crystal  symmetry  system  theory  remark  result
LaV3O9  P2_1/m, no. 11  Tb at the La position (Tb_La), in the growth regime where the defect forms most readily  r²SCAN with HSE06 band edges  further charges may be stable  formation energy at the VBM for charge state 0 0.70 eV
K6Na3GaSb4  P6_3/mmc, no. 194  Ga vacancy defect (VGa), in the growth regime where the defect forms most readily  r²SCAN+rVV10 with HSE06 band edges  further charges may be stable  formation energy at the VBM for charge state +3 0.10 eV; formation energy at the VBM for charge state +2 0.05 eV; formation energy at the VBM for charge state +1 0.19 eV; formation energy at the VBM for charge state 0 1.26 eV; formation energy at the VBM for charge state -1 2.23 eV; formation energy at the VBM for charge state -2 3.66 eV
SrCaSi  Pnma  Si vacancy, in the growth that favours it most  r²SCAN with HSE06 band edges  further charges may be stable  formation energy at the VBM for charge state +4 0.41 eV; formation energy at the VBM for charge state +3 -0.16 eV; formation energy at the VBM for charge state +2 -0.44 eV; formation energy at the VBM for charge state +1 0.24 eV
AgCd2GaSe4  I-42m  Se vacancy, in the growth that favours it most  r²SCAN+rVV10 with HSE06 band edges  -  formation energy at the VBM for charge state +2 1.09 eV; formation energy at the VBM for charge state 0 2.17 eV; formation energy at the VBM for charge state -1 3.67 eV; formation energy at the VBM for charge state -2 5.50 eV
Ag3Sn2Ge3P6  I-43m  C on P's site, in the growth that favours it most  r²SCAN with HSE06 band edges  -  formation energy at the VBM for charge state 0 2.24 eV; formation energy at the VBM for charge state -1 2.26 eV
InGa2Te3  C2/m, no. 12  N at the Te position (NTe), 4i site, fractional coordinates 0.15, 0, 0.05, growth regime where this defect forms most readily  r²SCAN+rVV10 with HSE06 band edges  -  formation energy at the VBM for charge state +1 2.67 eV; formation energy at the VBM for charge state 0 2.68 eV; formation energy at the VBM for charge state -1 2.91 eV
ordered CuAlTe1.5S0.5  C2, no. 5  Si at the Al position (SiAl), in the growth regime where the defect forms most readily  r²SCAN+rVV10 with HSE06 band edges  -  formation energy at the VBM for charge state +1 0.38 eV; formation energy at the VBM for charge state 0 1.76 eV; formation energy at the VBM for charge state -1 3.25 eV; formation energy at the VBM for charge state -2 5.52 eV; formation energy at the VBM for charge state -3 7.80 eV
Y3O4Br  Cmcm, no. 63  H interstitial defect (H_i), in the growth regime where the defect forms most readily  r²SCAN with HSE06 band edges  further charges may be stable  formation energy at the VBM for charge state +1 -2.32 eV; formation energy at the VBM for charge state -1 5.60 eV